Simulation summary

DD-PBE0 on HSE06 geometries gives a Mo_Al center in corundum (Al2O3) (net charge +1, spin quantum number 1, approx. C1 local symmetry) a summed spin population Σρ(Al) of 0.04 electrons, a summed spin population Σρ(Mo) of 1.59 electrons and a summed spin population Σρ(O) of 0.37 electrons.
HSE06 gives a Fe_Al center in w-AlN (-1 charge state, spin-2, near-Cs symmetry) a summed spin population Σρ(Al) of 0.08 electrons, a summed spin population Σρ(Fe) of 3.62 electrons and a summed spin population Σρ(N) of 0.30 electrons.